| formula | symmetry | case | theory | remark | result | expt. |
|---|---|---|---|---|---|---|
| SrScPO | Pmc2₁, orthorhombic | neutral native O interstitial (Oᵢ), 32-atom supercell, referenced to the pure elements | MACE-MPA-0 (machine-learned potential) | - | formation enthalpy -2.84 eV | - |
| BaNb2O6 | Pbam | (100) surface, 12.1 Å film | r²SCAN+D3(BJ)-ATM | - | ionization potential (IP) 6.14 eV | - |
| ScTiPd2 | P4/mmm | - | LDA | - | DOS within ~0.2 eV of EF 1.157 states/eV per atom; Fermi-surface average of vF 3.149 10⁵ m/s | - |
| WPt₂Ni | I4/mmm, tetragonal | - | MACE-MPA-0 (machine-learned potential) | without LO-TO splitting | highest Γ-point phonon frequency 216 cm-1 | - |
| Sr₂Au₂Sb | C2/m, monoclinic | - | HSEsol | - | DOS within ~0.4 eV of EF 0.390 states/eV per atom | - |
| CoAu₅ | - | (101) slab, ≈11-Å-thick layer, film plane {331} in the underlying cubic frame, outermost Au exchanged for Ag | HSE12 | - | calculated band gap 0.00 eV | - |
| PdGa | P213 | Sn substituting for Ga, 1 in 16 | OFR2 | doubtful: it includes the strain energy of another functional's geometry | energy of substitution 0.42 eV | - |
| CrTi₃TaC₅ | R3m, rhombohedral | Nb dopant on a Ti site (Nb_Ti) (site 3 of 3), substitution level 1/12 | GGA-PBEsol | doubtful: the cells may differ in a second way, such as a distortion that only some of them made, so their differences needn't come from the stated change | energy of substitution 0.02 eV | - |
| IrB | P4/nmm | (100) surface, 8.5 Å film | GGA-PBEsol | doubtful | DOS within ~0.2 eV of EF 0.495 states/eV per atom | - |
| CuTi2Sb3 | P-4m2 | Sn substituting for Sb (5-fold site), 1 in 12 | PET-MAD-S 1.6 (machine-learned potential) | - | energy of substitution 0.70 eV | - |
| Cs₂GeCl₅Br | I4mm, tetragonal | Se dopant on a Br site (Se_Br), substitution level 1/4 | r²SCAN | - | total magnetization of the cell 1 Bohr magnetons; maximum local spin moment 0.540 Bohr magnetons | - |
| GeSe₂ | I4̄2d, tetragonal | W dopant on a Ge site (W_Ge), substitution level 1/10 | DSH | - | calculated maximum gap around the Fermi energy 1.730 eV; calculated occupied-unoccupied gap 1.730 eV | undoped GeSe2 (amorphous): optical gap = 2.2 eV (optical absorption) |